Computed values

BaFeRhP2 (barium iron rhodium phosphide) (No. 119) / HSE06 / volume 18.6 Å³ per atom